- monoclinic Cu4SiGeS6 (Cm), lattice parameters set to Cu4SiGeSe6 values: DFT (PBEsol) computed band gap Eg 0.00 eV
- tetragonal ZrIr5P (P4/mmm): WC computed band gap Eg 0.00 eV
- PdPt5Ag2 (Immm), +1.6% uniaxial strain along [001], other dimensions held: r²SCAN+SOC computed band gap Eg 0.00 eV
- trigonal Ag2Ga2S3Te (P3m1): HSE06+D3(BJ) computed band gap Eg 0.00 eV
- K4SeSO6 (P3m1): GW (G0W0@HSE06) computed band gap Eg 7.73 eV
- AgInSn (R-3m): hybrid DFT (HSE06) computed band gap Eg 0.00 eV
- monoclinic Mg2ScNbO6 (C2/m): HISS computed band gap Eg 4.95 eV
- Be2Ru (P63/mmc): DFT (r2SCAN) computed band gap Eg 0.00 eV; vs experimental value: Be2Ru (phase not stated): band gap = 0 eV (a metal, no gap)